DFT results

(0001)-oriented Co2AlSi2 surface (space group #164), ISPIN = 1 by r2SCAN meta-GGA → surface energy γ 1.78 J/m²
(001)-oriented Ti2SnO6 surface (space group #12) by r2SCAN meta-GGA → surface energy γ 0.78 J/m²
(10-1)-oriented TlGaSi2O6 surface (space group #1) by r2SCAN meta-GGA (remark: may be polar) → surface energy γ 1.33 J/m²
CaNd3Te4 (space group R-3m), (10-11) surface by r2SCAN meta-GGA → surface energy γ 0.66 J/m²